Calculated properties

According to PET-OMat-S (machine-learned potential), K2PdNiH6 (P-3m1, No. 164) (remark: without LO-TO splitting) has an ω_max(Γ) of 1451 1/cm.